Within mBEEF, Si3GeO8 (Cc, monoclinic) (remark: doubtful: it includes the strain energy of another functional's geometry) is found to have an energy of mixing from SiO2 and GeO2 in the C2/c structure of 7.012 meV/atom.
Within r2SCAN+rVV10, SiGeO4 (C2/c, monoclinic) is found to have an energy of mixing from SiO2 and GeO2 in the C2/c structure of 13.37 meV/atom.